crystal & system & functional & remark & result \\
\hline
dissociation step *CCCHCHCC → *CHCHCC + *C2 on the (0001) facet of Ti$_{5}$Si$_{3}$ terminated by both Si and Ti & - & harmonic transition-state theory on optB88-vdW//rev-vdW-DF2 & the same calculation in rev-vdW-DF2 missed its lab check on barriers; the program warned about an electronic state; an adsorbed atom has sunk below the surface & common logarithm of the rate constant of the back reaction in s⁻¹ per site, at 300 °C and unit coverages -14.5 \\
reaction Mo(CH2CHCH2)Cp(CO)2* + O* → Mo(cyclo[CCHCHCHCH])(CH2CHCH2)(CO)2* + OH* on Mo(110) & - & harmonic transition-state theory on rev-vdW-DF2 & this method missed its lab check on barriers; an adsorbate's ring lies on the surface, and has nearly left its metal & common logarithm of the rate constant of the back reaction in s⁻¹ per site, at 300 °C and unit coverages 2.0 \\
H$_{2}$* → 2 H* on EtCp/Rh(211) at 2.2 EtCp nm⁻² & supercell area of 1.78 nm² & harmonic transition-state theory on optB88-vdW//rev-vdW-DF2 & the same calculation in rev-vdW-DF2 missed its lab check on clean surfaces' barriers; the layer rearranges into a higher form than its reference, and a lower one may exist; the search may have missed a lower arrangement of the layer & common logarithm of the rate constant of the back reaction in s⁻¹ per site, at 300 °C and unit coverages 6.3; common logarithm of the reaction probability per surface collision from the gas phase at 300 °C, layer blocking not included -1.2 \\
surface reaction in which Ir(cod)(Cp)* and O* give Ir(cyclo[CCH$_{2}$CH$_{2}$CHCHCH$_{2}$CH$_{2}$CH])(Cp)* and OH* on an Ir(111) slab & cod: 1,5-cyclooctadiene & harmonic transition-state theory on RPBE//rev-vdW-DF2 & an adsorbate's ring lies on the surface, and has nearly left its metal; a lower path, on which other bonds change too, may exist & common logarithm of the rate constant of the back reaction in s⁻¹ per site, at 300 °C and unit coverages -4.2 \\
SiH$_{2}$I$_{2}$* → SiHI$_{2}$* + H* on I-precovered, Si-terminated CoSi$_{2}$(111) (6.3 I/nm²) & supercell area of 1.12 nm² & harmonic transition-state theory on RPBE//rev-vdW-DF2 & the layer rearranges into a lower form than its reference; the layer has a lower arrangement that the search missed & common logarithm of the rate constant of the back reaction in s⁻¹ per site, at 300 °C and unit coverages 7.1 \\
reaction Cu(dmap)2* + H* → Cu(dmap)* + Hdmap* on Al-terminated θ-CuAl2(001) & Hdmap: 1-dimethylamino-2-propanol, dmap: 1-dimethylamino-2-propoxide & harmonic transition-state theory on RPBE//rev-vdW-DF2 & - & common logarithm of the rate constant of the back reaction in s⁻¹ per site, at 300 °C and unit coverages 3.2 \\
dissociation step *Al(CH$_{3}$)$_{3}$F → *Al(CH$_{3}$)$_{2}$F + *CH$_{3}$ on the (110) facet of RuAl terminated by both Al and Ru & - & harmonic transition-state theory on RPBE//rev-vdW-DF2 & - & common logarithm of the rate constant of the back reaction in s⁻¹ per site, at 300 °C and unit coverages 4.4 \\
SiH$_{3}$Cl* → SiH$_{3}$* + Cl* on Si-terminated C54-TiSi$_{2}$(111) with 5.9 I/nm² preadsorbed & supercell area of 1.36 nm² & harmonic transition-state theory on optB88-vdW//rev-vdW-DF2 & the same calculation in rev-vdW-DF2 missed its lab check on clean surfaces' barriers; the surface itself rearranges; the layer has a lower arrangement that the search missed; the path may rise further; only an estimate, as no saddle converged & common logarithm of the rate constant of the back reaction in s⁻¹ per site, at 300 °C and unit coverages 6.4 \\
reaction Ru(CH3CH)Cp(CO)2* → RuCp(CO)2* + CH3CH* on Ru(10-15) & - & harmonic transition-state theory on r2SCAN+rVV10//rev-vdW-DF2 & the same calculation in rev-vdW-DF2 missed its lab check on barriers; an adsorbate's ring lies on the surface, and has nearly left its metal & common logarithm of the rate constant of the back reaction in s⁻¹ per site, at 300 °C and unit coverages -1.0 \\